Calculated properties

Formula & Case & Functional & min. Cu-Cu bond distance [angstrom] & Longest Cu–Cu bond length [angstrom] & Cu(surface)-N(adsorbate) bond distance [angstrom] & Cu(surface)-Si(adsorbate) bond distance [angstrom] \\
\hline
bare Cu(111) slab & surface Cu atom (bonded to 9 Cu, and to N and 2 Si of the adsorbate; level with the adsorbate-free surface's top heavy atom) beside intact adsorbed trisilylamine, surface concentration Γ = 1.14 nm⁻² & r2SCAN+rVV10 & 2.47 & 2.62 & 2.34 & 2.73 \\